DFT results

Task: estimate the rev-vdW-DF2 result for parallel bilayer InSe at the midpoint of the sliding path from AbbA BccB to AbbA CaaC (sites lettered from the bottom, anions in capitals, doped by two symmetric gates, carriers at 300 K, atoms held fixed) (remark: not checked against measurements).
Answer: electronic free energy relative to AbbA BccB stacking with 3×10¹³ electrons per cm² 19.53 meV per unit cell